Simulation summary

| formula | space group | method | result |
|---|---|---|---|
| NaZnSbO4 | Pc | the learned potential PET-MAD, at its own relaxed structure and not DFT's | MLIP-relaxed volume 13.06 Å^3/atom; ML-potential energy of formation for structures optimised with the same potential -1.667 eV per atom; energy relative to competing phases from a machine-learning potential at its own optimized geometries 78 meV per atom |
| NiGaGe | F-43m | DFT-r2SCAN | magnetic moment 0.00 μB per atom |